Within r²SCAN, MgMnSn (space group #62) is found to have a n(Mn 3d) per atom summed over filled states of 5.6, a barycentre of the filled part of the Mn 3d band referenced to the Fermi energy of -3.34 eV, a n(Sn 5s) per atom summed over filled states of 1.6, a barycentre of the filled part of the Sn 5s band referenced to the Fermi energy of -7.75 eV, a n(Sn 5p) per atom summed over filled states of 4.0 and a barycentre of the filled part of the Sn 5p band referenced to the Fermi energy of -2.60 eV.

Sr2Pd4Sn3Bi (space group P-4m2) was studied in r²SCAN, where its n(Pd 4d) per atom summed over filled states equals 9.4, its barycentre of the filled part of the Pd 4d band referenced to the Fermi energy equals -3.20 eV, its n(Sn 5s) per atom summed over filled states equals 1.5, its barycentre of the filled part of the Sn 5s band referenced to the Fermi energy equals -7.50 eV, its n(Sn 5p) per atom summed over filled states equals 2.9 and its barycentre of the filled part of the Sn 5p band referenced to the Fermi energy equals -2.73 eV.

Within r²SCAN+rVV10, C8H12O2 (space group #2) is found to have a n(C 2p) per atom summed over filled states of 2.9, a mean energy of the filled carbon 2p states measured from the valence band edge of -3.28 eV, a n(H 1s) per atom summed over filled states of 0.7, a mean energy of the filled hydrogen 1s states measured from the valence band edge of -4.11 eV, a n(O 2p) per atom summed over filled states of 4.7 and a mean energy of the filled oxygen 2p states measured from the valence band edge of -3.34 eV.

Within r²SCAN+U+rVV10, AgFe2Br6Cl2 (space group #2) is found to have a n(Ag 4d) per atom summed over filled states of 9.6, a mean energy of the filled silver 4d states measured from the valence band edge of -3.29 eV, a n(Fe 3d) per atom summed over filled states of 5.9, a mean energy of the filled iron 3d states measured from the valence band edge of -5.54 eV, a n(Br 4p) per atom summed over filled states of 5.4 and a mean energy of the filled bromine 4p states measured from the valence band edge of -1.81 eV.

Within r²SCAN, SrPtGaGe2 (space group I-4m2) is found to have a n(Ge 4s) per atom summed over filled states of 1.4, a barycentre of the filled part of the Ge 4s band referenced to the Fermi energy of -9.18 eV, a n(Ge 4p) per atom summed over filled states of 3.0 and a barycentre of the filled part of the Ge 4p band referenced to the Fermi energy of -3.72 eV.

Cr2AsP (space group #59) was studied in r²SCAN, where its n(Cr 3d) per atom summed over filled states equals 5.0, its barycentre of the filled part of the Cr 3d band referenced to the Fermi energy equals -2.80 eV, its n(As 4s) per atom summed over filled states equals 1.6, its barycentre of the filled part of the As 4s band referenced to the Fermi energy equals -11.63 eV, its n(As 4p) per atom summed over filled states equals 3.8 and its barycentre of the filled part of the As 4p band referenced to the Fermi energy equals -3.71 eV.

Within r²SCAN, CaSnF4 (space group P4/mmm) is found to have a n(Sn 5s) per atom summed over filled states of 1.9, a mean energy of the filled tin 5s states measured from the valence band edge of -3.36 eV, a n(Sn 5p) per atom summed over filled states of 0.7, a mean energy of the filled tin 5p states measured from the valence band edge of -4.82 eV, a n(F 2p) per atom summed over filled states of 5.7 and a mean energy of the filled fluorine 2p states measured from the valence band edge of -4.05 eV.

RbTlSnCl6 (space group P-31c) was studied in r²SCAN+rVV10, where its n(Rb 4p) per atom summed over filled states equals 6.0, its mean energy of the filled rubidium 4p states measured from the valence band edge equals -8.78 eV, its n(Tl 6s) per atom summed over filled states equals 2.0, its mean energy of the filled thallium 6s states measured from the valence band edge equals -2.84 eV, its n(Tl 6p) per atom summed over filled states equals 0.7 and its n(Sn 5s) per atom summed over filled states equals 1.1.

Within r²SCAN, Na2Ti6O13 (space group #12) is found to have a n(Ti 3d) per atom summed over filled states of 2.0, a mean energy of the filled titanium 3d states measured from the valence band edge of -2.83 eV, a n(O 2p) per atom summed over filled states of 4.9 and a mean energy of the filled oxygen 2p states measured from the valence band edge of -2.01 eV.

Within r²SCAN, KNaAmF6 (space group #2) is found to have a n(K 3p) per atom summed over filled states of 6.0, a mean energy of the filled potassium 3p states measured from the valence band edge of -10.39 eV, a n(Am 6d) per atom summed over filled states of 1.1, a mean energy of the filled americium 6d states measured from the valence band edge of -3.80 eV, a n(Am 5f) per atom summed over filled states of 5.6 and a mean energy of the filled americium 5f states measured from the valence band edge of -1.26 eV.

Within r²SCAN, Ra2CdRuO6 (space group Fm-3m) is found to have a n(Cd 4d) per atom summed over filled states of 9.9, a barycentre of the filled part of the Cd 4d band referenced to the Fermi energy of -7.35 eV, a n(Ru 4d) per atom summed over filled states of 5.4, a barycentre of the filled part of the Ru 4d band referenced to the Fermi energy of -4.66 eV, a n(O 2p) per atom summed over filled states of 5.1 and a barycentre of the filled part of the O 2p band referenced to the Fermi energy of -2.56 eV.

Rh6Zn5Ga (space group #65) was studied in r²SCAN, where its n(Rh 4d) per atom summed over filled states equals 8.7, its barycentre of the filled part of the Rh 4d band referenced to the Fermi energy equals -2.03 eV, its n(Zn 3d) per atom summed over filled states equals 10, its barycentre of the filled part of the Zn 3d band referenced to the Fermi energy equals -6.76 eV, its n(Ga 4s) per atom summed over filled states equals 1.2 and its barycentre of the filled part of the Ga 4s band referenced to the Fermi energy equals -7.15 eV.

Sr2P3 (space group P21/c) was studied in r²SCAN+rVV10, where its n(P 3p) per atom summed over filled states equals 4.1 and its mean energy of the filled phosphorus 3p states measured from the valence band edge equals -2.47 eV.

Within r²SCAN, Fe6Ge2B (space group #189) is found to have a n(Fe 3d) per atom summed over filled states of 6.8, a barycentre of the filled part of the Fe 3d band referenced to the Fermi energy of -2.90 eV, a n(Ge 4s) per atom summed over filled states of 1.4, a barycentre of the filled part of the Ge 4s band referenced to the Fermi energy of -10.08 eV, a n(Ge 4p) per atom summed over filled states of 3.2 and a barycentre of the filled part of the Ge 4p band referenced to the Fermi energy of -4.64 eV.

Within r²SCAN, Nb2MnNi9 (space group P4/mmm) is found to have a n(Nb 4d) per atom summed over filled states of 4.4, a barycentre of the filled part of the Nb 4d band referenced to the Fermi energy of -3.99 eV, a n(Mn 3d) per atom summed over filled states of 5.6, a barycentre of the filled part of the Mn 3d band referenced to the Fermi energy of -3.16 eV, a n(Ni 3d) per atom summed over filled states of 8.8 and a barycentre of the filled part of the Ni 3d band referenced to the Fermi energy of -2.62 eV.

Cu3TiTe3Se (space group #160) was studied in r²SCAN+rVV10, where its n(Cu 3d) per atom summed over filled states equals 9.7, its barycentre of the filled part of the Cu 3d band referenced to the Fermi energy equals -2.47 eV, its n(Ti 3d) per atom summed over filled states equals 2.9, its barycentre of the filled part of the Ti 3d band referenced to the Fermi energy equals -1.83 eV, its n(Te 5s) per atom summed over filled states equals 1.8 and its barycentre of the filled part of the Te 5s band referenced to the Fermi energy equals -11.10 eV.